Calculated properties

With r2SCAN+rVV10, we obtain for ScNiSb(110) [F-43m]/ZrO2(110) [Pca21] a work of separation of 1.50 J/m2, a shortest film–substrate distance of 1.98 Å and an interface dipole of 1.18 eV.
With r2SCAN+rVV10, we obtain for KAlF4(001) [P4/mbm]/ScNbO4(010) [P2/c] a work of separation of 0.329 J/m2, a shortest film–substrate distance of 2.70 Å and an interface dipole of -1.05 eV.